{"compound": "ZnNbVO6", "space_group": "Cm", "method": "HSE06", "atomic volume [Å3/atom]": 11.7}
{"compound": "trigonal PdCsO6Br", "space_group": "P312", "method": "PBEsol", "atomic volume [Å3/atom]": 16.3}